According to GGA-PBEsol, Si substituting for O in pyrite-type iridium(IV) oxide (1 in 32) has a density of states within about 0.4 eV of the Fermi energy of 0.587 states/eV per atom. At the r²SCAN level, BaCuSi [P213] shows a density of states within about 0.4 eV of the Fermi energy of 0.535 states/eV per atom. According to r²SCAN, Ga substituting for Sn in Heusler MnPd₂Sn (1 in 8) has a density of states within about 0.4 eV of the Fermi energy of 0.387 states/eV per atom, a DOS spin polarization near E_F of -13.74 %, a total spin magnetic moment of the cell of 34.96 μB and a largest atomic spin magnetic moment of 4.311 μB. According to r²SCAN, Fe substituting for Rh in Ca₂RhNiGe₂ [P-4m2, no. 115] (1 in 4) has a density of states within about 0.4 eV of the Fermi energy of 0.613 states/eV per atom, a DOS spin polarization near E_F of 1.29 %, a total spin magnetic moment of the cell of 4.563 μB and a largest atomic spin magnetic moment of 2.575 μB. According to r²SCAN, HfCrAl₄ [Pmma, no. 51] has a density of states within about 0.4 eV of the Fermi energy of 0.426 states/eV per atom, a DOS spin polarization near E_F of -28.70 % and a largest atomic spin magnetic moment of 1.845 μB. At the r²SCAN+SOC level, Zr substituting for Hf in ordered Hf₀.₂Ti₀.₈N [I4/mmm, no. 139] (1 in 5) shows a density of states within about 0.4 eV of the Fermi energy of 0.412 states/eV per atom. At the r²SCAN+rVV10 level, In substituting for Pd in 1T-palladium ditelluride (1 in 9) shows a density of states within about 0.4 eV of the Fermi energy of 0.476 states/eV per atom. At the rev-vdW-DF2 level, Si substituting for Ge (site 3 of 3) in UFe₆Ge₆ [P6/mmm, no. 191] (16.7% Si) shows a density of states within about 0.4 eV of the Fermi energy of 1.240 states/eV per atom, a DOS spin polarization near E_F of -14.45 %, a total spin magnetic moment of the cell of 8.926 μB and a largest atomic spin magnetic moment of 1.324 μB. At the GGA-PBEsol level, Ca₂Ni₃CuSi₂ [P3m1, no. 156] shows a density of states within about 0.4 eV of the Fermi energy of 0.510 states/eV per atom. According to GGA-PBEsol, a neutral Ba vacancy in Ba2Ag6As5 [I4/mmm] (26-atom cell) has a density of states within about 0.4 eV of the Fermi energy of 0.293 states/eV per atom. At the r²SCAN level, the neutral Fe vacancy (site 4 of 5) in Fe₈Pt₃Ni [Pmmm, no. 47] (48-atom cell) shows a density of states within about 0.4 eV of the Fermi energy of 0.668 states/eV per atom, a DOS spin polarization near E_F of -64.75 %, a total spin magnetic moment of the cell of 101.2 μB and a largest atomic spin magnetic moment of 3.229 μB. At the OFR2 level, Au3AgBi2In2 [Pmmm] shows a density of states within about 0.4 eV of the Fermi energy of 0.404 states/eV per atom.